DFT results

With LAK on r²SCAN geometries, we obtain for a Ga atom (bonded to 3 O and 1 H; to 4 O without the defect; 1.85 Å from the defect) at an O vacancy holding two H (charge 0; as two H on metals; the missing O was bonded to 2 Ga and 1 Zn; nearest metals Ga at 1.7 Å, Ga at 1.9 Å, Zn at 3.4 Å, In at 3.9 Å and Ga at 4.1 Å) in low-density a-InGaZnO4 model with ρ = 5.24 g·cm⁻³ (remark: such values missed their lab check; a learned potential made the glass) a quadrupole interaction constant C_Q of the ⁷¹Ga nucleus of 33.6 MHz.